Computed values

Within PET-OMat-S (machine-learned potential), ordered Ga0.8Al0.2As (No. 82) is found to have a ΔEf of -0.36 eV atom⁻¹.
Al2GaYN4 (No. 111) was studied in GGA-PBEsol, where its a equals 4.600 Å and its cell parameter along the c axis equals 4.678 Å.
The (110) surface of VCo2Si (Fm-3m) (4.0 Å film) was studied in RPBE, where its magnetic moment equals 0.22 μ_B/atom.
FeI2 (P-3m1) was studied in DFT-LDA, where its DOS near EF (about ±0.2 eV) equals 1.413 states/eV per atom, its average electron speed at the Fermi level equals 0.774 10⁵ m/s, its spin polarisation near the Fermi level equals -99.77 % and its largest local spin magnetic moment μ_spin equals 3.413 Bohr magnetons. When it is measured, the ordered moment is 3.7 μB (CdI2 type, for Fe).
ordered Hf0.5Zr0.5BrCl3 (No. 1) was studied in PET-OMAD-S+D3(BJ) (machine-learned potential), where its B0 equals 14 GPa.
A free-standing 2D crystal of ordered Sb2S1.5Te1.5 (No. 12) (number of layers: 1) was studied in HSE06@PBE, where its calculated energy gap equals 1.04 eV.
A neutral vacant Mo site (Va_Mo) in Mo3KSe3 (No. 176) (28 atoms per supercell) was studied in r2SCAN meta-GGA, where its mean outward displacement of first-shell atoms from the defect site equals -0.032 Å and its maximum change in position of a host atom equals 0.298 Å.
A (100) slab of NiRhAs (No. 129) (3.6 Å thick film) was studied in r2SCAN meta-GGA, where its WF equals 4.86 eV.